First-principles data

Q: What does HSE06-D3(BJ)//r2SCAN+rVV10 give for the reaction Ru(EtCp)(dmpd) → Ru(EtCp)* + dmpd* (Ru(EtCp)(dmpd) = (2,4-dimethylpentadienyl)(ethylcyclopentadienyl)ruthenium) on a-Ta<sub>2</sub>O<sub>5</sub> slab with 4.7 surface OH per nm² (1.27 nm² of surface per supercell) (remark: r2SCAN+rVV10 missed its lab check on barriers; a lower path may exist; one patch of a glass that a learned potential made; the slab has a lower form)?
A: The activation barrier (from the adsorbed state) is 2.93 eV and the transition-state energy (relative to the separated reactants) is 1.25 eV.